First-principles data

## PtCaGe(001) (#198), 6.4 Å thick film
GGA-PBEsol results
electronic density of states near the Fermi level (within about 0.2 eV): 0.490 states/eV per atom

## WSi$_2$C$_3$(010) (#44), 4.8 Å thick film
r2SCAN+SOC results
electronic density of states near the Fermi level (within about 0.2 eV): 0.125 states/eV per atom

## CePdIn4(110) (Cmcm), 4.4 Å film
BEEF-vdW results
net magnetic moment μ: 0.2 Bohr magnetons per atom

## YC3O6H3 (R3m), neutral H vacancy, 26-atom cell, from the pure elements
GGA-PBEsol results
formation energy: 2.1 eV

## NiTa$_6$Ge$_2$ (#189)
PET-OMat-S (machine-learned potential) results
bulk modulus B: 194 GPa

## SnCu$_6$O$_8$ (#225), neutral O monovacancy, supercell size: 30 atoms, reference: pure elements
SevenNet-l3i5 (machine-learned potential) results
formation energy: 1.9 eV

## MAX-phase GaNb$_2$C, Zn atom occupying a Ga lattice site, 1 out of 8
GGA-PBEsol results
energy of substitution: 0.7 eV

## ScCrO4 (I41/amd)
LDA results
calculated band gap E$_g$: 0.0 eV

## Fe$_3$Si(0001) (#194), 8.1 Å thick film
HSEsol results
electronic density of states near the Fermi level (within about 0.2 eV): 0.359 states/eV per atom
near-E$_F$ spin polarization: -47.72 %
largest single-site spin moment (m$_{max}$): 2.971 μB

## KCdSbCl6 (P312)
r2SCAN+SOC results
calculated lowest direct bandgap: 3.463 eV

## YInGaN3 (P21), (100) surface, 10.6 Å film
HSE06 results
VBM depth below vacuum: 6.3 eV

## CuRh$_3$(11-20) (#166), 4.0 Å thick film
GGA-PBEsol results
work function Φ: 4.5 eV

## Ga$_2$MnTa (#123), neutral Ga-on-Ta antisite defect, supercell size: 32 atoms, reference: pure elements
GGA-PBEsol results
formation energy: 0.7 eV

## RhNaS$_2$(11-20) (#164), 3.6 Å thick film
mTASK results
remark: doubtful
work function Φ: 4.8 eV

## Nb$_5$Ba$_2$O$_9$ (#123), Ta atom occupying a Ba lattice site, 1 out of 4
TM results
electronic density of states near the Fermi level (within about 0.4 eV): 0.215 states/eV per atom

## Cu$_2$V$_3$ (#139), Ni atom occupying a Cu lattice site, 1 out of 10
LDA results
remark: doubtful: it includes the strain energy of another functional's geometry
energy of substitution: -0.5 eV

## GaSr$_2$BaO$_4$F (#140), Se atom occupying an O lattice site, 1 out of 16
optB88-vdW results
calculated maximum gap around the Fermi energy: 3.434 eV
calculated HOMO-LUMO gap: 3.434 eV

## SnRbCl$_3$(010) (#38), 11.4 Å thick film
HSE06 results
remark: doubtful: the cells may differ in a second way, such as a distortion that only some of them made, so their differences needn't come from the stated change
calculated lowest direct bandgap: 3.151 eV

## BaMgS2 (Pnma), (001) surface, 20.7 Å film
TASK results
electron affinity (EA): 2.4 eV

## wurtzite InN (P63mc), Rh substituting for In, 1 in 18
r²SCAN results
energy of substitution: 3.6 eV

## Al$_3$CoRhIr(110) (#99), 6.2 Å thick film
HSE06 results
remark: doubtful
net magnetic moment μ: 0.2 Bohr magnetons per atom

## GaFeLa$_2$C (#123)
r²SCAN results
calculated band gap E$_g$: 0.0 eV

## TaCoSr$_2$O$_6$ (#225), Ir atom occupying a Co lattice site, 1 out of 4
r²SCAN results
net spin magnetization integrated over the cell: 12 μB
largest single-site spin moment (m$_{max}$): 3.020 μB

## TiZrSi (#157), neutral Zr monovacancy, supercell size: 27 atoms, reference: pure elements
LAK results
remark: doubtful: it includes the strain energy of another functional's geometry
formation energy: 4.8 eV

## GaRh$_6$V (#123), neutral Rh monovacancy (next to 2 Ga, 8 Rh and 2 V), supercell size: 32 atoms, reference: pure elements
SG4 results
remark: doubtful: it includes the strain energy of another functional's geometry
formation energy: 2.5 eV

## Mo$_2$WTaSe$_8$ (#44), vanadium atom occupying a Mo lattice site, 1 out of 4
HSE06+D3(BJ) results
remark: doubtful: it includes the strain energy of another functional's geometry
energy of substitution: 0.1 eV

## Mn$_6$Ge$_2$P(10-10) (#189), 10.9 Å thick film
HSE06 results
remark: doubtful: it includes the strain energy of another functional's geometry
specific surface energy: 1.2 J m⁻²

## Lu$_2$Sr$_2$CP$_2$ (#187), neutral C-on-P antisite defect, -0.75% biaxial epitaxial strain on (0001) (ordered-phase indexing), 28-atom simulation cell
GGA-PBEsol results
electronic density of states near the Fermi level (within about 0.4 eV): 0.490 states/eV per atom

## Sn$_4$S$_5$(001) (#87), 5.5 Å thick film
r²SCAN results
electronic density of states near the Fermi level (within about 0.2 eV): 0.394 states/eV per atom

## AlFe$_3$Y$_2$(10-10) (#194), 4.5 Å thick film
PBEsol+DMFT results
largest screened d-shell local moment in the paramagnetic phase: 2.406 μB
maximum short-time (τ = 0) d-shell moment: 2.631 μB

## TiPtSi2 (Pmn21), (100) surface, 6.0 Å film
WC results
calculated band gap E$_g$: 0.0 eV

## InAlSc$_4$N$_6$ (#65)
r²SCAN results
G$_{VRH}$: 151.8 GPa
polycrystalline Young's modulus (Hill): 367.2 GPa
ν$_{VRH}$: 0.210
longitudinal wave speed c$_L$ in a polycrystal: 9.065 km/s
v$_t$ (polycrystal): 5.494 km/s
Debye temperature derived from elastic moduli: 808.8 K